Simulation summary

[r²SCAN] Mg3Rh4Ge [I4/mmm]: mean Bader atomic volume of magnesium = 5.0 Å³, mean Bader atomic volume of rhodium = 21.4 Å³, mean Bader atomic volume of germanium = 13.6 Å³